{"formula": "monoclinic AuHg2Te2F", "sg": "Pm", "xc": "r2SCAN+D4", "formation energy [eV per atom]": -0.53}
{"formula": "monoclinic Ni3Ti2Ca2Si3", "sg": "Pm", "xc": "PBE", "formation energy [eV per atom]": -0.65}
{"formula": "sulvanite NbCu3Se4", "sg": "P-43m", "xc": "HSE06", "formation energy [eV per atom]": -0.67}
{"formula": "rhombohedral Cd4KAs3", "sg": "R-3m", "xc": "PBE", "formation energy [eV per atom]": -0.26}
{"formula": "orthorhombic TiLi3NaO4", "sg": "Fmm2", "xc": "r2SCANh", "formation energy [eV per atom]": -2.52}
{"formula": "LaCo2Ge2", "sg": "I4/mmm", "xc": "r²SCAN", "formation energy [eV per atom]": -0.54}
{"formula": "triclinic Li4Fe5P6O24", "sg": "P-1", "xc": "r2SCAN+U", "formation energy [eV per atom]": -2.31}
{"formula": "triclinic Ba3P14", "sg": "P-1", "xc": "r2SCAN+rVV10", "formation energy [eV per atom]": -0.51}